DFT results

α-cristobalite SiO2(101) with 4.9 NH2 per nm², reaction BuSH → SBu* + H* (by S-H scission, opening one of the surface's Si-O bonds; BuSH = butanethiol), 1.63 nm² cell | ωB97M-V//r²SCAN+rVV10 (remark: r2SCAN+rVV10 missed its lab check on barriers; the slab has a lower form; the surface is metastable, as it has a lower form) | transition-state energy relative to the adsorbed state: 2.01 eV | energy of the transition state with respect to the separated reactants: 1.32 eV
H-terminated Si(111) (one H per surface Si atom), etch step (*Si)3Si• + HBr(g) → (*Si)3SiBr + H(g) (the dangling bond taking Br from HBr), 1.15 nm² cell | HSE06-D3(BJ)//r²SCAN+rVV10 with a CCSD(T) cluster correction (remark: this method missed its lab check on barriers; semilocal DFT tends to lower or remove radicals' barriers) | ΔE‡ relative to the adsorbed reactants: 0.58 eV | energy of the transition state with respect to the infinitely separated reactants: 0.46 eV | ΔE‡_rev (adsorbed products → TS): 0.27 eV | overall activation energy (maximum energy rise from any state to any later state, desorption included): 0.58 eV
a-Si3N4 with 4.3 NH2/nm² and 4.3 NH/nm², reaction C5H9O2* + H2O → tBuCOOH + OH* at a full inhibitor layer of pivalic acid (bound by tBuCOOH + NH2* → C5H9O2* + NH3; 3.4 per nm²), 1.16 nm² cell | ωB97M-V//r²SCAN+rVV10 (remark: r2SCAN+rVV10 missed its lab check on layers' densities and losses; a higher saddle may lie on the way; its edge-sharing tetrahedra may be unusually reactive; one patch of a glass that a learned potential made; the slab has a lower form) | transition-state energy relative to the adsorbed state: 1.09 eV | energy of the transition state with respect to the separated reactants: 0.67 eV
hydroxylated monoclinic HfO2(001), with 7.6 bridging OH per nm², reaction O-H* + MoO2Cl2 → O-MoO2Cl* + HCl (first ligand exchange), 1.06 nm² cell | HSE06-D3(BJ)//r²SCAN+rVV10 (remark: r2SCAN+rVV10 missed its lab check on barriers; a lower path may exist) | forward reaction barrier from the adsorbed state: 1.86 eV | ETS − E(separated reactants): -0.36 eV | ΔE‡_rev (adsorbed products): 1.52 eV
otherwise hydrogen-terminated Si(001) 2x1 surface, reaction SiH3CH3(g) → SiH3* + CH3* (dissociative adsorption) at neighbouring atoms of two dimers in one row (bare Ge and bare Ge), 2.36 nm² cell | r²SCAN+rVV10 (remark: this method missed its lab check on barriers) | forward reaction barrier from the adsorbed state: 1.16 eV | ETS − E(separated reactants): 0.75 eV | backward reaction barrier: 2.64 eV | energetic span of the reaction path (largest rise from any state to a later one): 1.16 eV